| crystal | symmetry | theory | result |
|---|---|---|---|
| HgTlAt | P4/nmm | r²SCAN+rVV10 | dNN(Tl–At) 3.41 Å; smallest mercury–mercury separation d_min 3.46 Å |
| C20H22CuN4O8 | P-1 | r²SCAN+rVV10 | dNN(H–O) 0.97 Å; dNN(N–H) 1.02 Å; dNN(H–C) 1.07 Å; dNN(C–O) 1.26 Å; dNN(N–C) 1.32 Å; smallest carbon–carbon separation d_min 1.38 Å |